DFT results

| Formula | Symmetry | Case | Method | Remark | Result |
|---|---|---|---|---|---|
| WMo3S8 | Pm | - | r2SCAN+D3(BJ) | - | N(E) within ~0.4 eV of E$_F$ 0.284 states/eV per atom |
| rhombohedral RuAl$_2$B$_6$ | R$\bar{3}$m | R$\bar{3}$m chemical order, 67% hetero-pairs | DFT (PBE) | - | N(E) within ~0.4 eV of E$_F$ 0.407 states/eV per atom |
| orthorhombic GaB$_5$N$_3$P$_3$ | Amm2 | P = 1.5 GPa | GFN1-xTB (tight binding) | - | N(E) within ~0.4 eV of E$_F$ 0.047 states/eV per atom |
| trigonal Pt$_5$SSe$_5$Te$_4$ | P3m1 | (0001)-plane biaxial strain: -2% | DFT-LDA | - | N(E) within ~0.4 eV of E$_F$ 0.334 states/eV per atom |
| cubic tungsten diphosphide (WP$_2$) | Pa$\bar{3}$ | - | optB86b-vdW | - | N(E) within ~0.4 eV of E$_F$ 1.304 states/eV per atom |
| monoclinic Ti$_3$W$_3$C$_5$ | Cm | biaxially strained by +2.4% in the (001) plane, cell otherwise fixed | DFT (PBEsol) | - | N(E) within ~0.4 eV of E$_F$ 0.378 states/eV per atom; E(ε) − E(0) 22.52 meV atom⁻¹; average in-plane stress (σ$_{xx}$ + σ$_{yy}$)/2 (tensile > 0) 13.04 GPa |
| trigonal HfTaMoC$_3$ | P$\bar{3}$m1 | P$\bar{3}$m1 chemical order, 0% hetero-pairs | DFT (PBEsol) | - | N(E) within ~0.4 eV of E$_F$ 0.345 states/eV per atom; total-energy difference E − E(ordered P3m1) 17.22 meV atom⁻¹ |
| yavapaiite-type BaMoP$_2$O$_8$ | - | -1% axial strain in the [001] direction | DFT (PBEsol) | doubtful | N(E) within ~0.4 eV of E$_F$ 0.241 states/eV per atom; electron spin polarization in an energy window around E$_F$ 99.08 % |
| orthorhombic Al$_2$B$_4$N$_5$As | Amm2 | - | optB88-vdW | doubtful | N(E) within ~0.4 eV of E$_F$ 0.154 states/eV per atom |
| tetragonal Ag$_2$CuAl$_9$ | P4/mmm | biaxially strained by +2.4% in the (001) plane, cell otherwise fixed | r2SCAN meta-GGA | - | N(E) within ~0.4 eV of E$_F$ 0.344 states/eV per atom; average in-plane stress (σ$_{xx}$ + σ$_{yy}$)/2 (tensile > 0) 4.829 GPa |
| cubic LiTi$_2$Se$_4$ | Fd$\bar{3}$m | - | DFT (PBEsol) | doubtful | N(E) within ~0.4 eV of E$_F$ 0.539 states/eV per atom |
| Ta2C | Fd-3m | - | r2SCAN meta-GGA | doubtful: the average over energy may be far from the value at the Fermi level itself, and can even change the other way | N(E) within ~0.4 eV of E$_F$ 0.648 states/eV per atom |
| trigonal NbMoS$_4$ | P$\bar{3}$m1 | biaxially strained by +1.6% in the (0001) plane, cell otherwise fixed | optB88-vdW | doubtful: the average over energy may be far from the value at the Fermi level itself, and can even change the other way | N(E) within ~0.4 eV of E$_F$ 0.365 states/eV per atom |
| rhombohedral HfTi$_4$Nb$_2$N$_7$ | R3m | - | DFT (PBEsol) | - | N(E) within ~0.4 eV of E$_F$ 0.411 states/eV per atom |
| monoclinic W$_2$GeSi$_3$ | Pm | +3% axial strain in the [001] direction | RPBE | - | N(E) within ~0.4 eV of E$_F$ 0.163 states/eV per atom |
| trigonal ZrWAlC | P$\bar{3}$m1 | P3m1 chemical order, 0% hetero-pairs | DFT (PBEsol) | - | N(E) within ~0.4 eV of E$_F$ 0.376 states/eV per atom; total-energy difference E − E(ordered P$\bar{6}$m2) 39.92 meV atom⁻¹ |